WOF₄ adsorbed on the F-precovered (14.5 nm⁻²), Si-terminated (112) surface of tetragonal WSi₂, surface cell area 1.24 nm²
functional: r2SCAN+rVV10//rev-vdW-DF2
remark: the same calculation in rev-vdW-DF2 missed its lab check on clean surfaces; the surface itself rearranges; the layer has a lower arrangement that the search missed; may include a further rebuilding of the surface; it binds differently on the clean surface
ΔE_ads relative to the clean surface (positive = weaker adsorption): -0.11 eV